V3CoIr6 in P21/m was studied in DFT (r2SCAN), where its absolute local spin moment on Co including SOC equals 1.78 μ_B and its net spin moment with SOC equals 0.25 μB per formula unit. Within r2SCAN+rVV10, Cs3LiPa2Se6 in C2/m is found to have an absolute local spin moment on Pa including SOC of 0.89 μ_B. Pt3FeNb in C2/c was studied in DFT (r2SCAN), where its absolute local spin moment on Nb including SOC equals 0.20 μ_B, its absolute local spin moment on Fe including SOC equals 3.17 μ_B and its net spin moment with SOC equals 3.16 μB per formula unit. Within r2SCAN+rVV10, VTa4Te4 in Pbam is found to have an absolute local spin moment on V including SOC of 0.24 μ_B and a net spin moment with SOC of 0.36 μB per formula unit. Pa3CeCa4N8 in R-3m was studied in DFT (r2SCAN), where its absolute local spin moment on Ce including SOC equals 0.68 μ_B and its absolute local spin moment on Pa including SOC equals 0.18 μ_B. CrSc2Rb3Te6 in C2/m was studied in r2SCAN+rVV10, where its absolute local spin moment on Cr including SOC equals 3.24 μ_B and its net spin moment with SOC equals 3.01 μB per formula unit. double perovskite IrFeSr2O6 in P2_1/c was studied in r2SCAN+U, where its absolute local spin moment on Fe including SOC equals 3.93 μ_B, its absolute local spin moment on Ir including SOC equals 0.84 μ_B, its absolute local spin moment on O including SOC equals 0.21 μ_B and its net spin moment with SOC equals 6.78 μB per formula unit. Pt7Ni4Mn in P-1 was studied in DFT (r2SCAN), where its absolute local spin moment on Mn including SOC equals 3.90 μ_B, its absolute local spin moment on Ni including SOC equals 0.95 μ_B and its net spin moment with SOC equals 9.45 μB per formula unit. Within DFT (r2SCAN), PtMgSr2O6 in Fm-3m is found to have an absolute local spin moment on Pt including SOC of 0.33 μ_B. Within r2SCAN+U+rVV10, FeSb2F8 in P-1 is found to have an absolute local spin moment on Fe including SOC of 3.44 μ_B. Within r2SCAN+U+rVV10, CrAgTlCl6 in C2 is found to have an absolute local spin moment on Ag including SOC of 0.35 μ_B and an absolute local spin moment on Cr including SOC of 2.71 μ_B. PbAgLi2F8 in Cmmm was studied in DFT (r2SCAN), where its absolute local spin moment on Ag including SOC equals 0.54 μ_B. Within DFT (r2SCAN), Al2Cu3FeHf2 in P3m1 is found to have an absolute local spin moment on Fe including SOC of 1.66 μ_B. Fr2CmO3 in Cmc2_1 was studied in DFT (r2SCAN), where its absolute local spin moment on curium including SOC equals 5.30 μ_B and its net spin moment with SOC equals 5.84 μB per formula unit. Within r2SCAN+rVV10, UPa2K2Te6 in C2/m is found to have an absolute local spin moment on Pa including SOC of 1.16 μ_B, an absolute local spin moment on U including SOC of 2.57 μ_B and a net spin moment with SOC of 5.73 μB per formula unit. Within r2SCAN+U, SnCrLiF6 in P312 is found to have an absolute local spin moment on Cr including SOC of 2.41 μ_B and a net spin moment with SOC of 3.00 μB per formula unit. neptunium tribromide in P6_3/m was studied in r2SCAN+rVV10, where its absolute local spin moment on Np including SOC equals 3.69 μ_B. VCr2Te6 in C2/m was studied in r2SCAN+rVV10, where its absolute local spin moment on Cr including SOC equals 3.00 μ_B, its absolute local spin moment on V including SOC equals 1.50 μ_B and its absolute local spin moment on Te including SOC equals 0.16 μ_B. GaPt3Ti2 in P2/m was studied in DFT (r2SCAN), where its absolute local spin moment on Ti including SOC equals 0.66 μ_B. Within DFT (r2SCAN), NpMgK2O6 in Fm-3m is found to have an absolute local spin moment on O including SOC of 0.08 μ_B and a net spin moment with SOC of 0.54 μB per formula unit. Within DFT (r2SCAN), Co3Te8 in R-3 is found to have an absolute local spin moment on Co including SOC of 0.59 μ_B and a net spin moment with SOC of 1.00 μB per formula unit. Within DFT (r2SCAN), PbGaNpO5 in C2/c is found to have an absolute local spin moment on Np including SOC of 1.65 μ_B and a net spin moment with SOC of 1.88 μB per formula unit. FeGaCm3S7 in P6_3 was studied in DFT (r2SCAN), where its absolute local spin moment on Fe including SOC equals 3.33 μ_B and its absolute local spin moment on curium including SOC equals 6.54 μ_B. Within r2SCAN+rVV10, YbCsTe4 in P4/nbm is found to have an absolute local spin moment on Yb including SOC of 0.32 μ_B. Ir9CoNb2 in P4/mmm was studied in DFT (r2SCAN), where its absolute local spin moment on Co including SOC equals 2.19 μ_B. V2IrTe6 in C2/m was studied in DFT (r2SCAN), where its absolute local spin moment on V including SOC equals 1.92 μ_B. Within r2SCAN+rVV10, UI2Cl in Cmcm is found to have an absolute local spin moment on U including SOC of 2.56 μ_B and a net spin moment with SOC of 2.90 μB per formula unit. FePb2O2BrCl in Cm was studied in r2SCAN+U+rVV10, where its absolute local spin moment on Fe including SOC equals 3.29 μ_B. Within r2SCAN+U, NiSn(BO3)2 in R-3 is found to have an absolute local spin moment on Ni including SOC of 1.74 μ_B and a net spin moment with SOC of 2.00 μB per formula unit. Within DFT (r2SCAN), PtPd2CuO6 in Cmmm is found to have an absolute local spin moment on Cu including SOC of 0.60 μ_B and a net spin moment with SOC of 0.84 μB per formula unit. Within DFT (r2SCAN), Np2LiK3O6 in C2/m is found to have an absolute local spin moment on Np including SOC of 2.47 μ_B. Within DFT (r2SCAN), IrCo8Zr3 in R3m is found to have an absolute local spin moment on Ir including SOC of 0.47 μ_B and a net spin moment with SOC of 10.89 μB per formula unit.